Computed values

compound & symmetry & case & theory & remark & result \\
\hline
aqueous cleavage of the Ge-Ge bond of Ge(OGeH3)2(GeH3)-GeH3 (a cluster model of germanium under its native oxide) by water & - & model with 3 extra explicit waters, reacting associatively in pure water & B3LYP-D4/C-PCM & this method missed its lab check; ωB97M-V's barriers for Ge and SiGe are far above those from measured etch rates & rise in G at 25 °C evaluated between the same two points as the ωB97M-V barrier 143.1 kJ mol⁻¹ \\
rhodium silicide (RhSi) & Pnma & additional atom of rhenium, kick-out configuration on an Rh site & r²SCAN & - & Bader charge on Re -0.42 e; μ(Re) 0 μ_B; defect relaxation volume 21.4 Å³; closest Re-Si contact 2.42 Å; closest Re-Rh contact 2.63 Å \\
amorphous oxide of In and Ga in the atomic ratio 1:5 & - & O atom (neighbours Ga at 1.82 Å (which has 5 O), Ga at 2.07 Å (6 O), In at 2.08 Å (5 O)), pristine, quenched model 1, 1 eV broadening, energies calibrated against the measured ZnO peak & r2SCAN with a full core hole & such values missed their lab check; a learned potential made the glass & O K-edge onset energy (σ = 0.25 Mb) 531.80 eV; intensity-weighted mean energy of the O K-edge absorption (528–548 eV) 538.45 eV; oxygen K-edge absorption peak energy (1st of 2 peaks) 533.5 eV; E$_{peak}$ (O K-edge XAS, 2nd of 2 peaks) 537.6 eV \\
gas-phase ion-pair formation e⁻ + GeMe3(NMe2) → GeMe2(NMe2)⁺ + CH3⁻ + e⁻ & - & - & CCSD(T)//ωB97X-D3(BJ) & not checked against measurements & 0 K thermochemical threshold energy 8.94 eV \\
amorphous phase of In-Ga-Zn-O with 3:2:1 cation stoichiometry & - & In atom (bonded to 5 O; to 6 O without the defect; 2.94 Å from the defect) at an O vacancy holding one H (charge -1; as H on metal; the missing O was bonded to 2 In and 2 Ga; nearest metals Ga at 1.6 Å, Ga at 1.7 Å, In at 2.5 Å, In at 2.9 Å and In at 3.5 Å) & r²SCAN & not checked against measurements; a learned potential made the glass; metals trap two of the electrons, and in HSE06 such forms are almost never as stable as charge +1; includes a lasting rearrangement of the glass; without the cell's charged background, about 0.2 eV higher per unit of positive charge; with the core hole its sign may differ & initial-state contribution to the In 1s binding energy shift from the average over In atoms in the defect-free film 0.50 eV; initial-state In 1s core-level shift (CLS) from the same atom's binding energy in the pristine structure 0.43 eV \\
Al(C$_{2}$H$_{5}$)$_{2}$Br on Al-terminated D0₂₃-ZrAl$_{3}$(110) & - & - & rev-vdW-DF2 & some starts fell apart, so it may be short-lived & change in zero-point vibrational energy (ZPVE) upon adsorption -0.01 eV; net charge of the adsorbed species by Bader analysis -1.15 e; work function change upon adsorption at one adsorbate per 1.47 nm² 0.02 eV; highest adsorbate normal-mode frequency (harmonic approximation) 2983 1/cm \\
bare, unpassivated (-111) surface of the monoclinic polymorph of ZrO$_{2}$ & - & C atom (bonded to H, C and 2 Co) of intact adsorbed dicobalt hexacarbonyl tert-butylacetylene, adsorption density 0.75 nm⁻² & r2SCAN+rVV10 & at best metastable, as a reacted form is lower & d(C–H) 1.08 Å; interatomic distance between bonded C atoms 1.34 Å; d$_{min}$(C–Co) 1.91 Å; max. C-Co bond distance 2.02 Å; vertical offset Δz from the highest non-H atom of the pre-adsorption surface 4.4 Å \\
V_O at the 180° (010) domain wall in orthorhombic Pca2_1 HfO$_{2}$ & - & with the tetragonal pattern reversed and the polar layers in register, which is locally Pbca, at +1% biaxial strain across the polar axis, charge +2, defect at (0.25, 0.75, 0.25) of the non-polar parent's cell, 3-fold O site, one defect per 53 Å² of wall & r2SCAN on r2SCAN+rVV10 geometries & not checked against measurements; uncorrected for its images' field, which can attract the wall & binding energy between defect and domain wall, E$_{b}$ > 0 for attraction -0.001 eV; magnitude of the defect energy difference between the two domains 0.000 eV \\
reaction Ru(CH3)Cp(CO)2* + O* → Ru(cyclo[CCHCHCHCH])(CH3)(CO)2* + OH* on Ru(0001) precovered with 10.1 O per nm² & - & surface cell area 1.59 nm² & optB88-vdW//rev-vdW-DF2 & the same calculation in rev-vdW-DF2 missed its lab check on clean surfaces' barriers; the clean surface's cell may differ in width; it binds differently on the clean surface & E$_{TS}$(covered) − E$_{TS}$(clean), both relative to the gas phase 2.17 eV \\
cleavage of hydrogen from surface-bound CHNH$_{2}$, with CNH$_{2}$ and H both staying adsorbed, on Mo$_{5}$Si$_{3}$(110) terminated by silicon & - & - & rev-vdW-DF2 & not checked against measurements & reaction energy with each species adsorbed separately -0.44 eV \\
the gas-phase abstraction Ru(cod)(CO)3 + CH3 → Ru(cyclo[CH2CH2CHCHCH2CHCHCH])(CO)3 + CH4 & - & cod: 1,5-cyclooctadiene & PW6B95-D3(BJ)//ωB97X-D3(BJ) & the same calculation in ωB97M-V missed its lab check on transition metals' reaction enthalpies & enthalpy of reaction at 298 K -96.5 kJ mol⁻¹ \\
HfSiO4 & I41/amd & interstitial Mn & HSE & a lower state may be missing; this method missed its lab check on levels & photoluminescence linewidth at 300 K for recombination of a valence-band hole with the defect in charge state +1 0.67 eV \\
(101) surface of α-cristobalite SiO$_{2}$ with 4.9 Q³ silanols/nm² & - & band of the bend of OH bonded to Si (mixed with the Si-O stretch of OH bonded to Si; motion of the slab's own bonds; the lower in wavenumber of 2 such; one mode per cell) at the reacting site after the step O-SiMe3* + Sn(NMe2)4 → O-Sn(NMe2)3* + SiMe3(NMe2) (earlier: SiMe3(NMe2) binds at O-H and loses NMe2 as HNMe2), cell area 1.6 nm² & r2SCAN+rVV10 & such values missed their lab check in r2SCAN+rVV10; the product may have lower forms & harmonic frequency 976 1/cm \\
the gas-phase protolysis ReF6 + N2H4 → Re(NH2NH)F5 + HF & - & - & ωB97X-D3(BJ) & spin-contaminated & molar reaction entropy Δ$_{r}$S at T = 298 K and p = 1 bar -1.2 J/(mol K); zero-point energy correction to the reaction enthalpy -6.7 kJ mol⁻¹ \\
amorphous oxide of Ga and Zn in the atomic ratio 5:1 & - & Ga atom (bonded to 4 O at 1.83 to 1.90 Å) (the highest in coupling of 3 such), pristine structure from quench run 7 & LAK on r2SCAN geometries & such values missed their lab check; a learned potential made the glass & ⁷¹Ga NMR quadrupolar coupling parameter C_Q 20.1 MHz \\
reaction SiH$_{3}$Cl* → SiH$_{2}$Cl* + H* on Ni/Si-terminated NiSi(111) precovered with 1.9 (EtCp) per nm² & - & surface cell area 1.54 nm² & RPBE//rev-vdW-DF2 & not checked against measurements; an adsorbed state may be short-lived & reaction energy with each species adsorbed separately -1.38 eV \\